DFT (PBEsol) predicts that anatase TiO2 co-doped with 2 La and 1 W on Ti sites per 8 formula units (lowest arrangement found, stress-free, space group P1, the ideal anatase cell's axes a ≤ b, single domain at 0 K and fixed strain) (remark: the same calculation in r2SCAN+rVV10 missed its lab check; the anatase cell is probably only metastable; the anatase cell is partly reconstructed) has a permittivity between fields of ±1 MV/cm (along a) of 48.4, a polarization induced by 1 MV/cm (along a, in the stiffer sense) of 3.15 μC/cm², an energy density stored at 1 MV/cm (along a, in the stiffer sense) of 1.47 J/cm³, a polarization induced by 1 MV/cm (along a, in the softer sense) of 5.24 μC/cm² and an energy density stored at 1 MV/cm (along a, in the softer sense) of 2.77 J/cm³.
DFT (PBEsol) gives anatase-phase TiO2 with 1 Be substituted for Ti and 2 H inserted interstitially in a cell of 8 formula units (lowest arrangement found, stress-free, space group P1, the ideal anatase cell's axes a ≤ b, single domain at 0 K and fixed strain) (remark: the same calculation in r2SCAN+rVV10 missed its lab check) a permittivity between fields of ±1 MV/cm (along b) of 49.8, a polarization induced by 1 MV/cm (along b, in the stiffer sense) of 4.26 μC/cm², an energy density stored at 1 MV/cm (along b, in the stiffer sense) of 2.12 J/cm³, a polarization induced by 1 MV/cm (along b, in the softer sense) of 4.38 μC/cm² and an energy density stored at 1 MV/cm (along b, in the softer sense) of 2.18 J/cm³.
DFT (LDA) predicts that the 4-formula-unit SrTiO3 perovskite supercell with 1 Ba substituted for Sr ((001) film clamped to the lattice of LaNiO3, space group Cmm2, pseudocubic axes a ≤ b, single domain at 0 K and fixed strain) (remark: the same calculation in r2SCAN+rVV10 missed its lab check; for one orientation of the dopants; the cell is polar, so this may be a frozen ferroelectric's response; omits the quantum motion that keeps real SrTiO3 non-polar) has a permittivity between fields of ±1 MV/cm (normal to the film) of 37.4, a polarization induced by 1 MV/cm (normal to the film, in the stiffer sense) of 3.11 μC/cm² and an energy density stored at 1 MV/cm (normal to the film, in the stiffer sense) of 1.54 J/cm³.
DFT (PBEsol) gives a rutile-type TiO2–GeO2 superlattice with (001) interfaces (1 and 1 cation planes in turn, stress-free, space group Cmmm, the ideal rutile cell's axes a ≤ b, single domain at 0 K and fixed strain) (remark: the same calculation in r2SCAN+rVV10 missed its lab check; undoped rutile TiO2 comes out much too soft) a permittivity between fields of ±1 MV/cm (normal to the layers) of 137, a polarization induced by 1 MV/cm (normal to the layers) of 12.00 μC/cm² and an energy density stored at 1 MV/cm (normal to the layers) of 5.24 J/cm³.
DFT (LDA) predicts that Ti-site co-substituted BaTiO3 perovskite (1 Ga + 1 Nb, 8-f.u. cell) (lowest arrangement found, stress-free, space group Cm, pseudocubic axes a ≤ b ≤ c, single domain at 0 K and fixed strain) (remark: the same calculation in r2SCAN+rVV10 missed its lab check; seems to include a switch that may be irreversible; the cell is polar, so this may be a frozen ferroelectric's response) has a permittivity between fields of ±1 MV/cm (along b) of 171, a polarization induced by 1 MV/cm (along b, in the stiffer sense) of 6.26 μC/cm², an energy density stored at 1 MV/cm (along b, in the stiffer sense) of 2.84 J/cm³, a polarization induced by 1 MV/cm (along b, in the softer sense) of 23.91 μC/cm² and an energy density stored at 1 MV/cm (along b, in the softer sense) of 2.99 J/cm³.
DFT (LDA) gives rutile-structured TiO2 with 1 strontium substituted for titanium and 1 missing oxygen atom per 16 formula units (lowest arrangement found, stress-free, space group Cm, the ideal rutile cell's axes a ≤ b, single domain at 0 K and fixed strain) (remark: the same calculation in r2SCAN+rVV10 missed its lab check; the rutile cell is partly reconstructed; the rutile cell can't hold a distortion that may lower it; the cell is polar, so this may be a frozen ferroelectric's response; undoped rutile TiO2 comes out much too soft) a permittivity between fields of ±1 MV/cm (along c) of 189, a polarization induced by 1 MV/cm (along c, in the stiffer sense) of 12.85 μC/cm², an energy density stored at 1 MV/cm (along c, in the stiffer sense) of 5.80 J/cm³, a polarization induced by 1 MV/cm (along c, in the softer sense) of 20.47 μC/cm² and an energy density stored at 1 MV/cm (along c, in the softer sense) of 8.99 J/cm³.
r²SCAN+rVV10 with PBEsol's Born charges and ε∞ gives a rutile (TiO2)_16 cell with Ga occupying 3 of the Ti sites and 1 of the interstitial sites (lowest arrangement found, stress-free, space group P1, the ideal rutile cell's axes a ≤ b, single domain at 0 K and fixed strain) (remark: this method missed its lab check; the rutile cell can't hold a distortion that may lower it; undoped rutile TiO2 comes out much too soft) a permittivity between fields of ±1 MV/cm (along c) of 52.3, a polarization induced by 1 MV/cm (along c, in the stiffer sense) of 4.50 μC/cm², an energy density stored at 1 MV/cm (along c, in the stiffer sense) of 2.24 J/cm³, a polarization induced by 1 MV/cm (along c, in the softer sense) of 4.59 μC/cm² and an energy density stored at 1 MV/cm (along c, in the softer sense) of 2.30 J/cm³.
DFT (PBEsol) gives hafnium-alloyed rutile TiO2 containing 1 Hf in place of Ti per 8 formula units ((001) film at 0% biaxial strain, space group C2/m, the ideal rutile cell's axes a ≤ b, single domain at 0 K and fixed strain) (remark: the same calculation in r2SCAN+rVV10 missed its lab check; undoped rutile TiO2 comes out much too soft) a permittivity between fields of ±1 MV/cm (normal to the film) of 251, a polarization induced by 1 MV/cm (normal to the film) of 22.10 μC/cm² and an energy density stored at 1 MV/cm (normal to the film) of 9.90 J/cm³.
DFT (LDA) gives rutile TiO2 with 1 Ca for Ti and 2 F for O in 8 formula units (lowest arrangement found, stress-free, space group P1, the ideal rutile cell's axes a ≤ b, single domain at 0 K and fixed strain) (remark: the same calculation in r2SCAN+rVV10 missed its lab check; the cell is polar, so this may be a frozen ferroelectric's response; undoped rutile TiO2 comes out much too soft) a permittivity between fields of ±1 MV/cm (along c) of 63.8, a polarization induced by 1 MV/cm (along c, in the stiffer sense) of 5.42 μC/cm², an energy density stored at 1 MV/cm (along c, in the stiffer sense) of 2.68 J/cm³, a polarization induced by 1 MV/cm (along c, in the softer sense) of 5.71 μC/cm² and an energy density stored at 1 MV/cm (along c, in the softer sense) of 2.86 J/cm³.
r²SCAN+rVV10 with PBEsol's Born charges and ε∞ predicts that Ruddlesden-Popper Sr2TiO4 with 1 Hf for Ti in 4 formula units (stress-free, space group P4/m, the ideal Ruddlesden-Popper cell's axes a ≤ b, single domain at 0 K and fixed strain) (remark: this method missed its lab check) has a permittivity between fields of ±1 MV/cm (along b) of 70.3, a polarization induced by 1 MV/cm (along b) of 6.14 μC/cm² and an energy density stored at 1 MV/cm (along b) of 2.84 J/cm³.
DFT (LDA) predicts that NaTaO3 (perovskite) ((001) film at 0% biaxial strain, space group Pnma, pseudocubic axes a ≤ b, single domain at 0 K and fixed strain) (remark: the same calculation in r2SCAN+rVV10 missed its lab check; the soft mode is very sensitive to the pseudopotentials) has a permittivity between fields of ±1 MV/cm (normal to the film) of 99.2, a polarization induced by 1 MV/cm (normal to the film) of 8.70 μC/cm² and an energy density stored at 1 MV/cm (normal to the film) of 4.16 J/cm³.
DFT (LDA) gives r-TiO2 (rutile phase) ((101) film clamped to the lattice of IrO2, space group P21/c, the ideal rutile cell's axes, single domain at 0 K and fixed strain) (remark: the same calculation in r2SCAN+rVV10 missed its lab check; undoped rutile TiO2 comes out much too soft) a permittivity between fields of ±1 MV/cm (normal to the film) of 223, a polarization induced by 1 MV/cm (normal to the film) of 19.68 μC/cm² and an energy density stored at 1 MV/cm (normal to the film) of 9.04 J/cm³.
r²SCAN+rVV10 with PBEsol's Born charges and ε∞ gives BaSnO3 (perovskite) ((001) film at -1% biaxial strain, space group P4/mmm, pseudocubic axes a ≤ b, single domain at 0 K and fixed strain) (remark: not checked against measurements; functionals give different space groups) a permittivity between fields of ±1 MV/cm (normal to the film) of 19.3, a polarization induced by 1 MV/cm (normal to the film) of 1.62 μC/cm² and an energy density stored at 1 MV/cm (normal to the film) of 0.81 J/cm³.
r²SCAN+rVV10 with PBEsol's Born charges and ε∞ gives CaO with the sodium chloride structure (stress-free, space group Fm-3m, pseudocubic axes a ≤ b ≤ c, single domain at 0 K and fixed strain) (remark: not checked against measurements) a permittivity between fields of ±1 MV/cm (along c) of 14.2, a polarization induced by 1 MV/cm (along c) of 1.17 μC/cm² and an energy density stored at 1 MV/cm (along c) of 0.59 J/cm³.
DFT (LDA) predicts that rutile-structured TiO2 with W-for-Ti substitutions and Ti vacancies (2 and 1, respectively, per 8 f.u.) (lowest arrangement found, stress-free, space group C2/m, the ideal rutile cell's axes a ≤ b, single domain at 0 K and fixed strain) (remark: the same calculation in r2SCAN+rVV10 missed its lab check; undoped rutile TiO2 comes out much too soft) has a permittivity between fields of ±1 MV/cm (along b) of 94.8, a polarization induced by 1 MV/cm (along b) of 8.30 μC/cm² and an energy density stored at 1 MV/cm (along b) of 4.18 J/cm³.
DFT (LDA) predicts that rutile-structured TiO2 with Ti-site co-substitution of 1 Mg and 2 Sb per 8-f.u. supercell (lowest arrangement found, stress-free, space group Imm2, the ideal rutile cell's axes a ≤ b, single domain at 0 K and fixed strain) (remark: the same calculation in r2SCAN+rVV10 missed its lab check; the cell is polar, so this may be a frozen ferroelectric's response; undoped rutile TiO2 comes out much too soft) has a permittivity between fields of ±1 MV/cm (along b) of 83.0, a polarization induced by 1 MV/cm (along b) of 7.26 μC/cm² and an energy density stored at 1 MV/cm (along b) of 3.31 J/cm³.